Calculated properties

h-BN, Be–C defect pair (Be$_{B}$–C$_{B}$), at the measured lattice, charge -1, spin 1/2, about Cs symmetry, nucleus: B with 3 N at 1.40 to 1.48 Å, 2.54 Å from the atom with the most spin | DFT-HSE06 | nuclear quadrupole coupling constant of ¹¹B: 3.37 MHz | nuclear quadrupole coupling asymmetry η: 0.35 | ∫(ρ↑ − ρ↓) dV over the atom's Voronoi cell: 0.039 electrons | net s-electron spin within the atom's projector augmented-wave sphere: 0.002 electrons | site-projected net spin of p character (PAW sphere): 0.020 electrons
MgO (Fm-3m, cubic), B–B defect pair (B$_{Mg}$–B$_{Mg}$), charge +1, spin 1/2, about C2 symmetry, nucleus: B with 3 O at 1.43 to 1.49 Å, 1 B at 1.82 Å and 3 Mg at 2.43 to 2.44 Å, part of the defect and with the most spin, mean of 2 alike | r2SCAN on HSE06 geometries (remark: this charge is never the stable one) | nuclear quadrupole coupling constant of ¹¹B: -0.58 MHz | ∫(ρ↑ − ρ↓) dV over the atom's Voronoi cell: 0.295 electrons